First-principles data

bare W(110), H2O adsorbed on a full inhibitor layer of butylamine (bound by BuNH2 → C4H10N* + ½ H2; 6.1 per nm²), 1.48 nm² cell, gas at 10 Pa by transition-state theory on r2SCAN+rVV10 (remark: this method missed its lab check on layers' densities and losses) → log10 of the equilibrium fractional coverage by the intact molecule, ignoring reactions (250 °C) -7.9
bare Cu(111), dicarbonyl(cyclopentadienyl)cobalt adsorbed on a full inhibitor layer of acetylacetone (enol) (bound by Hacac → C5H7O2* + ½ H2; 2.7 per nm²), 1.48 nm² cell, gas at 10 Pa by transition-state theory on optB88-vdW//r2SCAN+rVV10 (remark: not checked against measurements; the inhibitors move aside, over an unknown barrier; with estimated vibrations) → log10 of the equilibrium fractional coverage by the intact molecule, ignoring reactions (250 °C) -8.7
a-MoO₃ with 4.1 OH/nm² (Mo native oxide model), Mo(C6H6)2 adsorbed, 10 Pa gas pressure, 1.46 nm² cell by transition-state theory on rev-vdW-DF2//r2SCAN+rVV10 (remark: not checked against measurements; a structure isn't fully relaxed; one patch of a glass that a learned potential made) → log10 of the equilibrium fractional coverage by the intact molecule, ignoring reactions (250 °C) 0.0
amorphous Si3N4 with 4.3 NH2 and 4.3 NH per nm², bis(N,N'-diisopropylacetamidinato)cobalt adsorbed, 2.33 nm² cell, gas at 10 Pa by transition-state theory on rev-vdW-DF2//r2SCAN+rVV10 (remark: not checked against measurements; one patch of a glass that a learned potential made; the slab has a lower form) → log10 of the equilibrium fractional coverage by the intact molecule, ignoring reactions (250 °C) -5.5
a-HfO₂ slab with 6.7 surface OH per nm², (cyclopentadienyl)tris(dimethylamido)hafnium adsorbed on a full inhibitor layer of octylphosphonic acid (bound by OctPO3H2 + OH* → PC8H17O3* + H* + H2O; 5.0 per nm²), less one molecule per cell,, 10 Pa gas pressure, 1.19 nm² cell by transition-state theory on r2SCAN+rVV10 (remark: not checked against measurements; one patch of a glass that a learned potential made; the reference layer relaxed to a lower form; with estimated vibrations) → log10 of the equilibrium fractional coverage by the intact molecule, ignoring reactions (250 °C) -8.7
pristine (100) surface of TiN, bis(cyclopentadienyl)cobalt adsorbed, 10 Pa gas pressure, 1.16 nm² cell by transition-state theory on rev-vdW-DF2//r2SCAN+rVV10 (remark: not checked against measurements) → log10 of the equilibrium fractional coverage by the intact molecule, ignoring reactions (250 °C) -5.9
SiO₂ (amorphous, 4.1 surface F per nm²), (1-ethyl-1,4-cyclohexadiene)(ethylbenzene)ruthenium adsorbed, 10 Pa gas pressure, 1.45 nm² cell by transition-state theory on optB88-vdW//r2SCAN+rVV10 (remark: not checked against measurements; crowded by its periodic images; one patch of a glass that a learned potential made; the slab has a lower form) → log10 of the equilibrium fractional coverage by the intact molecule, ignoring reactions (250 °C) -4.1
bare Ru(0001) slab, bis(cyclopentadienyl)dimethylhafnium adsorbed on a full inhibitor layer of (dimethylamino)trimethylsilane (bound by SiMe3(NMe2) → SiC5H14N* + ½ H2; 1.9 per nm²), 10 Pa gas pressure, 1.57 nm² cell by transition-state theory on optB88-vdW//r2SCAN+rVV10 (remark: not checked against measurements; with estimated vibrations) → log10 of the equilibrium fractional coverage by the intact molecule, ignoring reactions (250 °C) -7.5
bare Co(0001) slab, bis(ethylcyclopentadienyl)ruthenium adsorbed on a full inhibitor layer of trimethoxy(propyl)silane (bound by Si(nPr)(OMe)3 → SiC6H15O3* + ½ H2; 1.4 per nm²), 10 Pa gas pressure, 1.47 nm² cell by transition-state theory on optB88-vdW//r2SCAN+rVV10 (remark: not checked against measurements; the inhibitors move aside, over an unknown barrier; with estimated vibrations) → log10 of the equilibrium fractional coverage by the intact molecule, ignoring reactions (250 °C) -4.1
bare Mo(110) slab, tricarbonyl(cycloheptatriene)molybdenum adsorbed on a full inhibitor layer of acetic acid (bound by AcOH → C2H3O* + O* + ½ H2; 3.9 per nm²), 10 Pa gas pressure, 1.54 nm² cell by transition-state theory on optB88-vdW//r2SCAN+rVV10 (remark: not checked against measurements; with estimated vibrations) → log10 of the equilibrium fractional coverage by the intact molecule, ignoring reactions (250 °C) -5.9
Si(100)(2×1) saturated with one NH₂/H pair per dimer (all NH₂ on one side of the row), MoCl5 adsorbed on a full inhibitor layer of butanethiol (bound by BuSH + NH2* → C4H9S* + NH3; 3.4 per nm²), less one molecule per cell,, 10 Pa gas pressure, 1.18 nm² cell by transition-state theory on optB88-vdW//r2SCAN+rVV10 (remark: not checked against measurements; with estimated vibrations) → log10 of the equilibrium fractional coverage by the intact molecule, ignoring reactions (400 °C) -4.1
bare Pt(111) slab, (ethylcyclopentadienyl)(pyrrolyl)ruthenium adsorbed, 10 Pa gas pressure, 1.07 nm² cell by transition-state theory on r2SCAN+rVV10 (remark: a lower, reacted state exists; its electronic state is in doubt) → log10 of the equilibrium fractional coverage by the intact molecule, ignoring reactions (250 °C) 0.0